Simulation summary

Task: estimate the HISS result for a Ga DB (As_2O back-bonded) near Al2O3/GaAs(001) with Ga termination (0.8 Å into the GaAs from interface 1, the upper cation-terminated (001) face of GaAs against Al2O3, total charge -1, reaction: Ga-H + H in a bond of the channel → bare Ga + H2) (remark: one path at one site in one model; the H2 is bound to the site; an end point may not be fully relaxed; the path dips below its start; not checked against measurements).
Answer: energy of the initial state relative to the neutral dangling bond alone, H2 in the gas and an electron at the conduction edge of GaAs -0.80 eV